DFT results

Calculations on the etch step (*O)SiF2(CH3) + HF(g) + NH3(g) → *OH + NH3(g) + SiF3(CH3)(g) (HF breaking the last Si-O back bond, with NH3 as the proton's relay) on α-cristobalite SiO2(101) surface with 4.9 single silanols/nm² (simulation cell of 1.63 nm²) with HSE06-D3(BJ)//r2SCAN+rVV10 (remark: r2SCAN+rVV10 missed its lab check on barriers; a barrierless path may exist; a higher saddle may lie on the way; the saddle covers only a later part of the step; the saddle covers only part of the step) yield a reverse barrier height measured from the adsorbed product state of 0.18 eV.
Calculations on the ligand transfer Cl* + Hacac → acac* + HCl, which hands acac to a top Hf atom (originally bonded to 4 O and 3 Cl) on chlorinated (-111) facet of m-HfO2 carrying 9.2 Cl per square nanometre (surface area of 1.31 nm² per cell) with r2SCAN+rVV10 (remark: this method missed its lab check on barriers; a far lower form of the product probably exists; a higher saddle may lie on the way; a lower path may exist; includes the strain of a crowded layer) yield an Ea,rev (from the adsorbed products) of 0.87 eV.
Calculations on the etch step (*Ge)GeF3 + H2O(g) → *GeH + GeF3(OH)(g) (H2O breaking the last Ge-Ge back bond; once the site has reacted with 2 F2) on (111) surface of germanium with every outermost atom terminated by a single fluorine atom (simulation cell of 1.25 nm²) with HSE06-D3(BJ)//r2SCAN+rVV10 (remark: r2SCAN+rVV10 missed its lab check on barriers; a higher saddle may lie on the way; an adsorbed atom starts beneath the surface; may include the relief of strain in an etched pit; other bonds change too) yield a reverse barrier height measured from the adsorbed product state of 0.80 eV.
Calculations on the reaction SbCl3(g) → SbCl2* + Cl* (dissociative adsorption; SbCl2 goes to the Si rest atom and Cl to the Si adatom) at an adatom and the nearest rest atom (bare Si and bare Si) on clean adatom-covered Si(111)-(2×2) surface (A = 1.54 nm² per surface cell) with HSE06-D3(BJ)//r2SCAN+rVV10 (remark: r2SCAN+rVV10 missed its lab check on barriers; other bonds change too) yield an activation energy of the reverse reaction of 1.27 eV.
Calculations on a threefold-coordinated Ge with a dangling bond, bonded to two Ge and one Si, near the interface of SiO2 on strain-relaxed Si0.25Ge0.75(001) (0.5 Å into the Si0.25Ge0.75 from interface 2, total charge 0, reaction: Ge-H → H in one of that atom's back bonds) with r2SCAN (remark: one path at one site in one model; the products have a lower arrangement; the same calculation in HSE06 missed its lab check) yield a reverse reaction barrier of 0.09 eV and an energy of the final state relative to the initial state of 1.29 eV.
With HSE06, we obtain for a Ge dangling bond backed by two Si and one Ge near the interface of SiO2 on relaxed Si0.5Ge0.5(001) (0.9 Å into the Si0.5Ge0.5 from interface 1, total charge 0, reaction: Ge• + NH3 → Ge-NH2 + H) (remark: one path at one site in one model; the bonds that change differ from those named; the released atom ends up bonded, not free; not checked against measurements) a reverse reaction barrier of 0.10 eV.
With r2SCAN, we obtain for a near-interface Si dangling bond with three Si back-bonds at HfO2/Si(001) (0.7 Å into the Si from interface 2, the lower (001) face of Si against HfO2, total charge 0, reaction: Si-F + H2O → Si-OH + HF) (remark: one path at one site in one model; an end point may not be fully relaxed; more than one step, with one saddle converged; the path dips below its end; not checked against measurements) a reverse reaction barrier of 0.51 eV.
Calculations on the reaction AlCl3(g) → AlCl2* + Cl* (dissociative adsorption) at two neighbouring atoms of a step's edge (bare C and bare C) on otherwise H-passivated 4H-SiC(0001) surface with bilayer-high steps (A = 2.62 nm² per surface cell) with rev-vdW-DF2//r2SCAN+rVV10 (remark: r2SCAN+rVV10 missed its lab check on barriers; a higher saddle may lie on the way; a spin crossing wasn't calculated; the saddle covers only a later part of the step; the saddle covers only part of the step) yield an activation energy of the reverse reaction of 0.09 eV.
With HISS, we obtain for a near-interface Ge dangling bond with three Ge back-bonds at SiO2/Ge(001) (1.1 Å into the Ge from interface 2, total charge 0, reaction: Ge-H → bare Ge + H in a nearby bond) (remark: one path at one site in one model; the products have a lower arrangement; not checked against measurements) a reverse reaction barrier of 0.70 eV and an energy of the final state relative to the initial state of 1.60 eV.
With r2SCAN, we obtain for near-interface Si dangling bond (back bonds: 2 Si, 1 O) in Al2O3 on Si(001) (0.6 Å into the Si from interface 2, the lower (001) face of Si against Al2O3, total charge 0, reaction: Si• + NH3 → Si-NH2 + H) (remark: one path at one site in one model; the bonds that change differ from those named; the released atom ends up bonded, not free; not checked against measurements) a reverse reaction barrier of 1.02 eV.
Calculations on an O vacancy near the interface of SiO2 on Si0.75Ge0.25(001) strained to Si (2.0 Å into the amorphous SiO2 from interface 1, total charge +1, reaction: among the atoms of Si-H-Si, a step that breaks Si-H and forms Si-Si and O-H) with r2SCAN (remark: one path at one site in one model; a more direct path may be much lower; the products have a lower arrangement; not checked against measurements) yield a reverse reaction barrier of 1.63 eV.
With HSE06, we obtain for near-interfacial V_O in an amorphous HfO2/SiO2 bilayer, both layers amorphous (0.6 Å into the amorphous HfO2 from interface 2, total charge +2, reaction: H in the O vacancy + H on a nearby anion → the vacancy + H2) (remark: one path at one site in one model; may include a change elsewhere in the stack; the products have a lower arrangement; not checked against measurements) a reverse reaction barrier of 1.09 eV.
With RPBE//r2SCAN+rVV10, we obtain for the etch step *GaF2 + *O + HF(g) + H2O(g) → *GaF2-F + *O-H + H2O(g) (HF splitting its H-F bond over GaF2 and O, with H2O as the proton's relay) on fluorinated β-Ga2O3(010) (2.9 nm⁻² terminal F, 8.7 nm⁻² bridging F) (at a site with one Ga that starts bonded to F at 1.75, F at 1.99, O at 1.87, O at 1.87 and O at 2.05 Å, 1.37 nm² cell) (remark: not checked against measurements; a barrierless path may exist; a higher saddle may lie on the way; the product is barely a minimum; the surface is metastable, as it has a lower form) a reverse barrier height measured from the adsorbed product state of 0.02 eV.
Calculations on a Si dangling bond (backed by three C) near the interface of nitrided SiO2 on the polar faces of 4H-SiC (0.7 Å into the 4H-SiC from interface 1, the Si face, (0001), of 4H-SiC against nitrided SiO2, total charge 0, reaction: Si• + NH3 → Si-NH2 + H) with LC-ωPBE (remark: one path at one site in one model; the bonds that change differ from those named; not checked against measurements) yield a reverse reaction barrier of 0.53 eV.
With rev-vdW-DF2//r2SCAN+rVV10, we obtain for the reaction Si2H6(g) → SiH3* + SiH3* (dissociative adsorption; SiH3 goes to the In atom and SiH3 to the As atom) at a threefold atom at the trench's edge and the dimer atom that it bears (bare In and bare As) on clean InAs(001)-β2(2×4) (2.96 nm² cell) (remark: r2SCAN+rVV10 missed its lab check on barriers; the path's product lies well above the lowest) an activation energy of the reverse reaction of 0.79 eV.
With HSE06-D3(BJ)//r2SCAN+rVV10, we obtain for the reaction As (adatom) + Si (top layer) → As (top layer) + Si (adatom) (an adatom's exchange into the top layer) on clean Si(001)-2×1 with +1.5% in-plane biaxial strain (A = 2.44 nm² per surface cell) (remark: not checked against measurements; a bare dimer is flat rather than buckled in some state; a structure isn't fully relaxed; on this stretched face a flat dimer may be lower; the path was followed in a higher electronic state) a reverse barrier (largest rise from a minimum to a saddle) of 1.49 eV.
With HISS, we obtain for a Ga dangling bond (back-bonds to two As and one O) near Al2O3 on In0.5Ga0.5As(001) with a cation-terminated surface (0.5 Å into the In0.5Ga0.5As from interface 2, the lower cation-terminated (001) face of In0.5Ga0.5As against Al2O3, total charge 0, reaction: Ga-H → bare Ga + H on a nearby anion) (remark: one path at one site in one model; the products have a lower arrangement; not checked against measurements) a reverse reaction barrier of 0.41 eV and an energy of the final state relative to the initial state of 1.03 eV.
With rev-vdW-DF2//r2SCAN+rVV10, we obtain for the etch step *Ga + *OH + HF(g) + NH3(g) → *Ga-F + H2O(g) + NH3(g) (HF turning OH into H2O, with NH3 as the proton's relay) on GaN(10-10) with each topmost Ga capped by one OH and each topmost N by one H (simulation cell of 0.99 nm²) (remark: not checked against measurements; a higher saddle may lie on the way; the saddle covers only a later part of the step; the saddle covers only part of the step) a reverse barrier height measured from the adsorbed product state of 0.15 eV.
With r2SCAN+rVV10, we obtain for the reaction (O)2Zr(NMe2)2* + H2O → (O)2Zr(NMe2)(OH)* + HNMe2 (co-reactant's ligand exchange; following O-H* + Zr(NMe2)4 → O-Zr(NMe2)3* + HNMe2 and then O-H* + O-Zr(NMe2)3* → (O)2Zr(NMe2)2* + HNMe2; the grafted Zr is bonded to four O of the surface) on hydroxylated m-ZrO2(-111) with 4.5 bridging OH groups per nm² (A = 1.33 nm² per surface cell) (remark: this method missed its lab check on barriers; a higher saddle may lie on the way; the saddle covers only a later part of the step; the saddle covers only part of the step) an Ea,rev (from an intermediate) of 0.26 eV.
With HSE06-D3(BJ)//r2SCAN+rVV10, we obtain for the etch step *Ta + *OH + HF(g) + NH3(g) → *Ta-F + H2O(g) + NH3(g) (HF turning OH into H2O, with NH3 as the proton's relay) on a-Ta2O5 (4.7 OH/nm²) (at a site with one Ta that starts bonded to O at 1.88, O at 1.89, O at 1.90, O at 1.91 and O at 2.05 Å, 1.27 nm² cell) (remark: not checked against measurements; a higher saddle may lie on the way; one patch of a glass that a learned potential made; the saddle covers only a later part of the step; the saddle covers only part of the step; the surface is metastable, as it has a lower form) a reverse barrier height measured from the adsorbed product state of 0.09 eV.
Calculations on the etch step (*O)Si(OH)3 + H2O(g) + H2O(g) → *OH + H2O(g) + Si(OH)4(g) (H2O breaking the last Si-O back bond, with a second H2O as the proton's relay; once the site has reacted with 2 H2O) on amorphous Si2N2O with 1.7 NH2, 3.4 OH and 3.4 NH per nm² (at the Si that starts bonded to O at 1.62, O at 1.63, O at 1.63 and O at 1.68 Å, whose 1.68 Å bond breaks, 1.18 nm² cell) with rev-vdW-DF2//r2SCAN+rVV10 (remark: r2SCAN+rVV10 missed its lab check on barriers; a higher saddle may lie on the way; its edge-sharing tetrahedra may be unusually reactive; one patch of a glass that a learned potential made; one site of one small amorphous model; the saddle covers only a later part of the step; the saddle covers only part of the step; the surface is metastable, as it has a lower form) yield a reverse barrier height measured from the adsorbed product state of 2.13 eV.
With rev-vdW-DF2//r2SCAN+rVV10, we obtain for the reaction AlMe3 → AlMe2* + Me* (dissociative adsorption) on Ru(0001) with an ordered (2×2) adlayer of hcp-site O at θ = 1/4 (A = 1.01 nm² per surface cell) (remark: r2SCAN+rVV10 missed its lab check on barriers; a barrierless path may exist; a higher saddle may lie on the way; the saddle covers only a later part of the step; the saddle covers only part of the step) an activation energy of the reverse reaction of 0.53 eV.
Calculations on the etch step (*Si)GeCl3 + *Ge-Cl → *Si + *Ge + GeCl4(g) (GeCl4 leaving, with a neighbour's Cl; once the site has reacted with 2 Cl2) on dimerized Si0.5Ge0.5(100)-(2×1) with all dimer atoms singly capped by chlorine (at the Ge that starts bonded to Cl at 2.18, Cl at 2.18, Cl at 2.19, Cl at 2.78 and Si at 2.53 Å, whose 2.53 Å bond breaks, 1.22 nm² cell) with RPBE//r2SCAN+rVV10 (remark: r2SCAN+rVV10 missed its lab check on barriers; a higher saddle may lie on the way; includes the strain of a crowded layer; may include the relief of strain in an etched pit; one random arrangement of the alloy; the saddle covers only a later part of the step; the saddle covers only part of the step) yield a reverse barrier height measured from the adsorbed product state of 1.06 eV.
Calculations on the ligand transfer O* + COF2 → O-COF* + F*, which hands F to a top Sn atom (originally bonded to 5 O) on bare rutile SnO2(110) (1.29 nm² cell) with r2SCAN+rVV10 (remark: not checked against measurements; a barrierless path may exist; a higher saddle may lie on the way; sensitive to the slab's thickness; the saddle covers only a later part of the step; the saddle covers only part of the step) yield an activation energy of the reverse reaction of 1.70 eV.